Simulation summary

Q: What does transition-state theory on r2SCAN+rVV10 give for the reaction O-H* + Ru(dmbd)(CO)3 → O-Ru(CO)3(dmbd·H)* (Ru(dmbd)(CO)3 = tricarbonyl(2,3-dimethylbutadiene)ruthenium) on methylated a-SiO2 slab modeling SiOCH, bearing 2.8 Si-CH3 groups and 1.4 OH groups per nm² (1.45 nm² cell, gas at 10 Pa) (remark: this method missed its lab check on sticking probabilities; a lower path may exist; one patch of a glass that a learned potential made; the product can fall back, so it assumes a further step that takes 1 s; the slab may have a lower form)?
A: The log10 of the site-normalised net rate (s⁻¹) at 150 °C, parallel reactions not considered is -9.1, the log10 of the site-normalised net rate (s⁻¹) at 250 °C, parallel reactions not considered is -9.5, the log10 of the site-normalised net rate (s⁻¹) at 350 °C, parallel reactions not considered is -10.4 and the log10 of the site-normalised net rate (s⁻¹) at 450 °C, parallel reactions not considered is -11.0.